Computed values

Calculations on KSi25P5 (Imm2) with r2SCAN+rVV10 yield a fraction of the Wulff shape covered by the predominant {hkl} family of 73 %.
With r²SCAN, we obtain for TiSn3O5 (Pmc21) a compression modulus of 41 GPa.
Calculations on LiMn6Si6 (P6/mmm) with r²SCAN yield an E<sub>form</sub> of -0.25 eV atom⁻¹.
Calculations on Ca<sub>2</sub>LaTaO<sub>6</sub> (Pc, no. 7) with HSE yield an atomic volume of 13.6 A^3/atom.
With r²SCAN, we obtain for Nb<sub>4</sub>P<sub>2</sub>N<sub>3</sub> (P-3m1, no. 164) a net spin moment of 0.00 Bohr magnetons per atom.
With r²SCAN, we obtain for TaNb<sub>2</sub>MoIr<sub>2</sub>Pt<sub>6</sub> (Pmm2, no. 25) an atomic volume of 15.4 A^3/atom.
With r2SCAN+U, we obtain for La<sub>4</sub>Ni<sub>3</sub>O<sub>8</sub> (La-438) (I4/mmm, no. 139) a largest local moment of 1.39 μ_B, a magnetic polarization J of 0.00 T and a FM stabilisation energy against the most favourable competing order of -64 meV per magnetic atom.
With r²SCAN, we obtain for Th<sub>2</sub>TiN<sub>3</sub> (Immm, no. 71) a shear modulus of 112 GPa and an elastic modulus of 283 GPa.
Calculations on the (001) surface plane of Ge<sub>31</sub>MoAsTe<sub>7</sub>Se<sub>24</sub> (Cm, no. 8) with r2SCAN+rVV10 yield a surface energy σ of 0.35 J/m2.
Calculations on Ti<sub>17</sub>Ta<sub>3</sub>PtAu<sub>11</sub>C<sub>16</sub> (P-3m1, no. 164) with r²SCAN yield a shear modulus of 97 GPa and an elastic modulus of 252 GPa.
Calculations on KNb24C12O8 (P-3m1) with r²SCAN yield an E<sub>form</sub> of -1.20 eV atom⁻¹.
Calculations on the point defect He<sub>i</sub> in Sc<sub>2</sub>IrO<sub>6</sub> (P4<sub>2</sub>/mnm, no. 136) with r²SCAN yield a binding energy for single-He insertion of -1.26 eV, a relaxation volume Ω<sub>rel</sub> of an interstitial helium atom of 1.3 Å^3 and a change in total magnetization of the cell upon insertion of one He atom of 0.00 μ_B.
With GW (G0W0@r2SCAN), we obtain for BaEr<sub>2</sub>Se<sub>4</sub> (Pnma, no. 62) (start: r²SCAN) (remark: 4f levels left out) a calculated band gap of 2.75 eV.
With r²SCAN, we obtain for CoCuZnGa (F-43m, no. 216) a net spin moment of 0.00 Bohr magnetons per atom.
Calculations on the point defect V<sub>Te</sub><sup>×</sup> in InSiTe<sub>3</sub> (P-31m, no. 162) (Te-rich growth conditions) with HSE06+D3 yield a ΔE<sub>f</sub> of 1.89 eV.
With r²SCAN, we obtain for the (111) surface plane of Ca<sub>9</sub>Lu<sub>2</sub>O<sub>12</sub> (C2/m, no. 12) (remark: may be polar) a surface energy σ of 1.22 J/m2.
Calculations on CaBiZnVO<sub>6</sub> (P2<sub>1</sub>, no. 4) with r²SCAN yield a net spin moment of 0.00 Bohr magnetons per atom.
Calculations on CoHPO<sub>3</sub>·H<sub>2</sub>O (Ama2, no. 40) with r2SCAN+U+rVV10 yield a largest local moment of 2.62 μ_B, a magnetic polarization J of 0.00 T and a FM stabilisation energy against the most favourable competing order of -4 meV per magnetic atom.
With DD-r2SCANH with spin-orbit coupling, we obtain for Bi<sub>2</sub>ZrO<sub>4</sub>Se (P4/mmm, no. 123) a calculated band gap of 1.21 eV.
Calculations on the point defect V<sub>O</sub><sup>×</sup> in CsNbTeO<sub>6</sub> (Imma, no. 74) (O-rich growth conditions) with HSE yield a ΔE<sub>f</sub> of 2.19 eV.
With HSE, we obtain for Li<sub>3</sub>Ga<sub>3</sub>N<sub>4</sub> (R3m, no. 160) an E<sub>form</sub> of -0.48 eV atom⁻¹.
Calculations on the (10-12) surface plane of La<sub>5</sub>Ge<sub>3</sub> (P6<sub>3</sub>/mcm, no. 193) with r2SCAN+rVV10 yield a work function φ of 3.01 eV.
Calculations on NaGdOs3Si3 (P4/nmm) with r²SCAN (remark: the magnetic order is undecided) yield a FM stabilisation energy against the most favourable competing order of 0.0 meV per magnetic atom.
Calculations on KHfTa<sub>16</sub>Bi<sub>2</sub> (P4mm, no. 99) with r2SCAN+rVV10 yield a compression modulus of 127 GPa.